Within r²SCAN ΔSCF on r²SCAN+rVV10 geometries, a C atom (bonded to 3 H and C; one of 2 alike) of intact adsorbed iPrOH on clean Cu(100) (adsorbed at a surface density of 0.99 × 10¹⁴ per cm²) (remark: not checked against measurements) is found to have an initial-state part of the C 1s shift (relative to C bonded to 3 H and C in gaseous iPrOH, a mean over 2 such atoms, after adding the adsorbate-free surface's work function) of 1.34 eV.
Within r²SCAN ΔSCF on r²SCAN+rVV10 geometries, a C atom (bonded to H and 2 O) of intact adsorbed HCOOH on chlorinated monoclinic HfO2(-111), with 2.3 terminal Cl and 6.9 bridging Cl per nm² (coverage 0.76 per nm²) (remark: not checked against measurements) is found to have an initial-state contribution to the C 1s core-level shift relative to C bonded to H and 2 O in gaseous HCOOH of 1.81 eV.
Within r²SCAN ΔSCF on r²SCAN+rVV10 geometries, a C atom (in C4H10N; bonded to 2 H, N and C; one of 2 alike) of the adsorbed product of the step SiH2(NEt2)2 → SiH2(NEt2)* + NEt2* on bare (100) face of TiN (adsorbed at a surface density of 0.86 × 10¹⁴ per cm²) (remark: not checked against measurements; the program warned about the relaxation's electronic state; the product may have lower forms) is found to have an initial-state part of the C 1s shift (relative to C bonded to 2 H, N and C in gaseous SiH2(NEt2)2, after adding the adsorbate-free surface's work function) of -0.08 eV.
A C atom (bonded to O and 2 C, and to O of the surface) of intact adsorbed acetylacetone (enol) on clean (0001) surface of hexagonal La2O3 (adsorbed at a surface density of 0.83 × 10¹⁴ per cm²) was studied in r²SCAN ΔSCF on r²SCAN+rVV10 geometries (remark: not checked against measurements; at best metastable, as a reacted form is lower), where its initial-state part of the C 1s shift (relative to C bonded to O and 2 C in gaseous Hacac, 1.31, 1.38 and 1.49 Å from its heavy neighbours) equals 0.46 eV.
A C atom (bonded to 3 C and Ru) of intact adsorbed Ru(EtCp)2 on Ge(100)-p(2×2) (clean, buckled dimers) (adsorbed at a surface density of 0.78 × 10¹⁴ per cm²) was studied in r²SCAN ΔSCF on r²SCAN+rVV10 geometries (remark: not checked against measurements; partly dissociated, with a bond stretched by over 18%), where its initial-state part of the C 1s shift (relative to C bonded to 3 C and Ru in gaseous Ru(EtCp)2) equals 1.86 eV.
A C atom (in C4H11NSi; bonded to 3 H and C; 3.3 Å above the adsorbate-free surface's top heavy atom) of reacted SiH3(NEt2) (split into C4H11NSi (on O and Ru) and 2 × H (on Ru)) on Ru(0001) with a quarter monolayer of atomic oxygen adsorbed at hcp hollows in a (2×2) arrangement (adsorbed at a surface density of 0.99 × 10¹⁴ per cm²) was studied in r²SCAN ΔSCF on r²SCAN+rVV10 geometries (remark: not checked against measurements; other products may be lower), where its initial-state part of the C 1s shift (relative to C bonded to 3 H and C in gaseous SiH3(NEt2), after adding the adsorbate-free surface's work function) equals 1.24 eV.
A C atom (in C5H7O2, which has no bond to the surface; bonded to O and 2 C; one of 2 alike) of reacted acetylacetone (enol) (split into C5H7O2 (with no bond to the surface) and H (on O)) on hydroxylated MgO(111), with 13.1 bridging OH per nm² (coverage 1.09 per nm²) was studied in r²SCAN ΔSCF on r²SCAN+rVV10 geometries (remark: not checked against measurements; other products may be lower), where its initial-state part of the C 1s shift (relative to C bonded to O and 2 C in gaseous Hacac, C-O 1.25 Å, C-C 1.43 to 1.50 Å) equals -1.69 eV.
Within r²SCAN ΔSCF, the C(N)–C(N) center in disilicon dinitride oxide (Cmc21) (charge +2, atom: C with 1 C at 1.42 Å and 2 Si at 1.75 to 1.86 Å, part of the defect) (remark: such values missed their lab check) is found to have an initial-state C 1s binding-energy shift with respect to the C_N defect with charge -1 of 6.10 eV.
Within r²SCAN ΔSCF on r²SCAN+rVV10 geometries, a C atom (bonded to 3 H and N; one of 4 alike) of intact adsorbed SiMe2(NMe2)2 on clean Al(111) (adsorbed at a surface density of 0.91 × 10¹⁴ per cm²) (remark: not checked against measurements) is found to have an initial-state part of the C 1s shift (relative to C bonded to 3 H and N in gaseous SiMe2(NMe2)2, after adding the adsorbate-free surface's work function) of 1.57 eV.
A C atom (bonded to 2 H, C and O) of intact adsorbed EtOH on clean β-Si3N4(10-10) slab (adsorbed at a surface density of 0.76 × 10¹⁴ per cm²) was studied in r²SCAN ΔSCF on r²SCAN+rVV10 geometries (remark: not checked against measurements; a bond of the surface opens), where its initial-state part of the C 1s shift (relative to C bonded to 2 H, O and C in gaseous EtOH) equals 2.86 eV.
A C atom (in a molecule with no bond to the surface; bonded to 3 F and C; one of 2 alike) of intact adsorbed hexafluoroacetylacetone (enol) on α-Al2O3 (0001) (hydroxylated, bridging OH: 15.3 nm⁻²) (adsorbed at a surface density of 0.73 × 10¹⁴ per cm²) was studied in r²SCAN ΔSCF on r²SCAN+rVV10 geometries (remark: not checked against measurements; at best metastable, as a reacted form is lower), where its initial-state part of the C 1s shift (relative to C bonded to 3 F and C in gaseous Hhfac, a mean over 2 such atoms) equals -0.27 eV.
Within r²SCAN ΔSCF on r²SCAN+rVV10 geometries, a C atom (in C6H18ClInSbSi2; bonded to 3 H and Si; one of 6 alike) of the adsorbed product of the step O-InCl2* + Sb(SiMe3)3 → O-InCl(Sb(SiMe3)2)* + SiMe3Cl (earlier: InCl3 monomer binds at O-H and loses Cl as HCl) on OH-terminated α-cristobalite SiO2(101) bearing 4.9 single Si–OH groups per square nanometer (adsorbed at a surface density of 0.61 × 10¹⁴ per cm²) (remark: not checked against measurements; the product may have lower forms) is found to have an initial-state part of the C 1s shift (relative to C bonded to 3 H and Si in gaseous Sb(SiMe3)3) of 0.71 eV.
Within r²SCAN ΔSCF on r²SCAN+rVV10 geometries, a C atom (in C5H7O2; bonded to O and 2 C; one of 2 alike) of reacted acetylacetone (enol) (split into C5H7O2 (on Y) and H (on O)) on (111) facet of Y2O3 in the bixbyite structure, hydroxylated to 3.1 bridging OH per nm² (adsorbed at a surface density of 0.52 × 10¹⁴ per cm²) (remark: not checked against measurements; other products may be lower) is found to have an initial-state part of the C 1s shift (relative to C bonded to O and 2 C in gaseous Hacac, C-O 1.25 Å, C-C 1.43 to 1.50 Å) of -0.30 eV.